monoclinic barium lanthanum zirconium oxide Ba2LaZrO6 [C2/m]; TPSS (remark: doubtful: it includes the strain energy of another functional's geometry); enthalpy of formation -3.01 eV per atom
orthorhombic TiRu2RhAl2 intermetallic [Cmmm]; r2SCAN; N(E) within ~0.2 eV of E_F 0.350 states/eV per atom
CdS [R3m]; HSE12; calculated minimum direct band gap 2.458 eV; vs experiment: CdS (P63mc): band gap 2.4 eV (bulk)
orthorhombic Li2SrSnTe2Se2 [Fmm2]; r2SCAN; lowest optical-branch frequency at the BZ center (negative for an imaginary mode) 59.28 cm-1; mean clamped-ion dielectric constant 6.132; directionally averaged long-wavelength refractive index 2.476
monoclinic LaHf2Zn3In6 intermetallic [C2/m]; r2SCAN+D3(BJ)-ATM+SOC; enthalpy of formation -0.28 eV per atom
hexagonal Fe6BSi2 [P-62m]; PBEsol; v_L (polycrystal) 7.048 km/s; aggregate shear-wave velocity V_S 3.739 km/s; Debye temperature from elastic wave velocities 570.3 K
orthorhombic strontium zinc oxide Sr2ZnO3 [Immm]; MS-PBEl; V/N 15.5 Å3/atom
rhombohedral InSbGeTe4 [R3m]; LDA; V/N 28.5 Å3/atom
Co2Pd3Pt3 [Fmmm]; HSE06; calculated energy gap 0.00 eV
tetragonal Ag2CdSiSe4 [I-42m]; B3LYP+SOC; calculated minimum direct band gap 1.476 eV; G_H 16.93 GPa; Hill-averaged Young's modulus 45.11 GPa; C11 60.17 GPa; C12 38.17 GPa; C13 36.64 GPa
hexagonal platinum boride Pt2B [P63/mmc], +2.25% shear strain between [0001] and [11-20]; HSE06 (remark: without LO-TO splitting); highest optical phonon frequency at Γ 540 cm-1
monoclinic KNaLi2Be4P4 [C2/m]; mBEEF (remark: doubtful: it includes the strain energy of another functional's geometry); enthalpy of formation -0.60 eV per atom
orthorhombic Y3Au2 intermetallic [Cmmm], on the lattice of Y3Cu2; PBEsol; N(E) within ~0.2 eV of E_F 0.975 states/eV per atom; isotropically averaged Drude plasma energy 2.961 eV; ρ × λ (directional average) 17.27 10⁻¹⁶ Ω m²
cubic calcium aluminum nitride Ca3AlN [Pm-3m]; PBEsol; N(E) within ~0.2 eV of E_F 0.731 states/eV per atom; isotropically averaged Drude plasma energy 3.506 eV; ρ × λ (directional average) 16.33 10⁻¹⁶ Ω m²
trigonal tin cadmium telluride SnCdTe2 [P3m1]; r2SCAN+rVV10; lowest optical-branch frequency at the BZ center (negative for an imaginary mode) 16.34 cm-1
rhombohedral Zr2Ir3In2 intermetallic [R-3m]; PBEsol; V/N 18.8 Å3/atom
orthorhombic Al3As2Sb [Imm2]; SCAN+rVV10; CBM effective mass 0.32 m_e
tetragonal WPtAg intermetallic [P4/nmm], +2.4% biaxial strain in the (001) plane; PET-OMat-S (machine-learned potential); lowest optical-branch frequency at the BZ center (negative for an imaginary mode) 24.14 cm-1
rhombohedral In3B2P4Sb [R3m]; PET-OMat-S (machine-learned potential); lowest optical-branch frequency at the BZ center (negative for an imaginary mode) 15.83 cm-1
cubic lithium lanthanum rhodium antimonide LiLaRhSb [F-43m]; PET-OMAD-S (machine-learned potential) (remark: without LO-TO splitting); highest optical phonon frequency at Γ 283 cm-1
tetragonal CaLa2SbN [P4/mmm]; PBEsol; lowest optical-branch frequency at the BZ center (negative for an imaginary mode) 89.63 cm-1
TaNbN [P4/nmm]; PET-OMAD-S (machine-learned potential); G_H 95.10 GPa; Hill-averaged Young's modulus 250.9 GPa; C11 365.9 GPa; C12 230.9 GPa; C13 141.5 GPa; C33 340.2 GPa
SnGeSi8 [Cm]; r2SCAN; CBM effective mass 0.25 m_e
rhombohedral ZnSeSC2O6F6 [R3]; r2SCAN+D3(BJ); enthalpy of formation -1.41 eV per atom
rhombohedral NiAuAg2 intermetallic [R3m]; MACE-MPA-0 (machine-learned potential); enthalpy of formation 0.13 eV per atom
rhombohedral europium iridium germanide EuIrGe2 [R-3m]; HSE06 (remark: doubtful: differences from other cells or methods may come from unequal k-meshes, smearings or other settings); G_H 34.94 GPa; Hill-averaged Young's modulus 92.46 GPa; C11 190.2 GPa; C12 103.2 GPa; C13 49.26 GPa; C33 88.88 GPa
hexagonal close-packed Al, +0.8% uniaxial strain along [0001]; vdW-DF2; lowest optical-branch frequency at the BZ center (negative for an imaginary mode) 113.1 cm-1
hexagonal ErPdSn intermetallic [P-62m]; r2SCAN; net magnetic moment μ 0.96 μB per atom
orthorhombic La4SeS3F4 [Fmm2]; r2SCAN+D3(BJ); directional harmonic mean hole mass ⟨1/m_h*⟩⁻¹ 0.671 m_e
cubic ZrIrCoAl intermetallic [F-43m]; PBEsol; lowest optical-branch frequency at the BZ center (negative for an imaginary mode) 164.1 cm-1
tetragonal TiSiO4 [I-4m2]; rigid-ion Morse (force field); G_H 89.12 GPa; Hill-averaged Young's modulus 236.1 GPa; C11 340.9 GPa; C12 208.9 GPa; C13 183.8 GPa; C33 239.5 GPa
ZrGeO4 [Cmmm]; GAM; directional harmonic mean hole mass ⟨1/m_h*⟩⁻¹ 1.885 m_e; G_H 98.54 GPa; Hill-averaged Young's modulus 250.8 GPa; VRH Poisson's ratio 0.273; v_L (polycrystal) 7.599 km/s